Computed values

r2SCAN+rVV10 predicts that HfO2:Mg,W (6.25 and 6.25 cat%, respectively) in the monoclinic P21/c phase (relaxed lattice parameters and positions (zero stress), one Hf28Mg2W2O64 SQS, no configurational averaging) has a mean Born effective charge of Mg of 2.37 e, a mean Born effective charge of Hf of 5.16 e, a mean Born effective charge of W of 6.76 e and a mean Born effective charge of O of -2.54 e.